crystal	space group	method	remark	top zone-centre optical mode [1/cm]
Bi2TeS	R3m	hybrid DFT (HSE06)	without LO-TO splitting	140